At the DFT-HSE06 level, orthorhombic TaNb₂Mn [Immm, orthorhombic] shows a formation energy of 0.29 eV per atom.
According to DFT-r2SCAN, rhombohedral Li₃NbS₃Te [R3m, rhombohedral] ((0001) in-plane biaxial strain of -2%) has a lowest optical phonon at the zone centre (negative if imaginary) of 61.62 cm⁻¹, a mean electronic relative permittivity of 3.414, a long-wavelength refractive index (mean over directions) of 1.848 and a birefringence (extraordinary less ordinary index) of 0.110.
According to HISS, tetragonal HfRhAu₂ [P4/mmm, tetragonal] has a calculated band gap of 0.00 eV.
According to DFT-HSE06, Pb3Bi2Te6 [R-3m] has a calculated smallest direct gap of 1.035 eV.
According to r2SCAN+D3(BJ)-ATM, rhombohedral Y₂LuAlO₆ [R3̄, rhombohedral] has a mean electron effective mass of 0.58 electron masses.
At the LAK level, rhombohedral InGa₂BN₄ [R3m, rhombohedral] shows a calculated band gap of 1.53 eV.
According to DFT-PBEsol, tetragonal TiTaNbRu₃ [P4mm, tetragonal] (remark: without LO-TO splitting) has a highest zone-center phonon frequency of 289 cm⁻¹.
According to MACE-MPA-0 (machine-learned potential), monoclinic RbLiCdO₂ [C2/m, monoclinic] ((001) in-plane biaxial strain of +3%) has a volume of 17.8 Å³ per atom.